First-principles data

At the r2SCAN level, tetragonal AuCuNbTi (P4mm) shows a plasma frequency of 3.16 eV, a rms Fermi velocity of 3.23 ×10⁵ m/s, a resistivity times mean free path of 17.3 ×10⁻¹⁶ Ω m², a lowest plasma frequency of 1.87 eV, a highest plasma frequency of 3.63 eV and a resistivity times mean free path along best axis of 13.0 ×10⁻¹⁶ Ω m².